Pt5Pd [P4/mmm] by r2SCAN+SOC → calculated E$_{g}$ 0.00 eV
Lu-Ni-Ga compound LuNiGa$_{5}$ [P4/mmm, tetragonal] by WC → calculated E$_{g}$ 0.00 eV